Calculated properties

LuFe$_{2}$Pb$_{2}$ [#139] by SevenNet-0 (machine-learned potential) (remark: doubtful: it relaxed to a cell whose proportions differ from the given one's by over 8%) => E$_{f}$ 0.1 eV per atom
In6P3As2Sb [P-4m2], -3.6% uniaxial strain along [110] by GFN1-xTB (tight binding) => E$_{strain}$ 3.520 meV atom⁻¹, uniaxial stress (tension positive) -1.060 GPa
LiZnPS4 [I-4], at 2 GPa by r2SCAN meta-GGA => static ε$_{r}$ 7
HfNiGe$_{2}$ [#26] by RPBE (remark: doubtful: it includes the strain energy of another functional's geometry) => E$_{f}$ -0.3 eV per atom
HfSnO$_{4}$ [#47] by GGA-PBEsol => density 8.131 g/cc, average nearest-neighbor distance 2.073 angstrom, a 3.200 angstrom, b-axis lattice constant 6.784 angstrom, unit-cell parameter c 6.796 angstrom, mean bond length between the Sn site and its 6 nearest neighbours 2.075 angstrom
VO$_{2}$ [#225], at 6 GPa by r2SCAN meta-GGA => magnetization M 0.3 μB per atom
NaPb [#123] by r2SCAN meta-GGA => electronic density of states near the Fermi level (within about 0.2 eV) 0.439 states/eV per atom, mean Fermi velocity ⟨v$_{F}$⟩ 10.65 10⁵ m/s
TaW2MoP4 [Cm], +0.8% biaxial strain in the (001) plane by GGA-PBEsol => a 14.16 angstrom, b-axis lattice constant 3.247 angstrom, unit-cell parameter c 5.580 angstrom, density 10.87 g/cc, average nearest-neighbor distance 2.453 angstrom, min. W–1NN distance 2.435 angstrom